reaction 1/3 [CuCl]3(g) + 1/4 Si2H6(g) → Cu(s) + 1/2 SiCl2(g) + 3/4 H2(g) by RPBE//rev-vdW-DF2 (remark: this method missed its lab check, putting depositions too far uphill) → ZPE-uncorrected reaction energy (electronic energies only) -0.08 eV, free energy of reaction, ΔGr, at 200 °C and a partial pressure of 1 bar for each gas -0.47 eV, free energy of reaction, ΔGr, at 300 °C and a partial pressure of 1 bar for each gas -0.54 eV, free energy of reaction, ΔGr, at 400 °C and a partial pressure of 1 bar for each gas -0.61 eV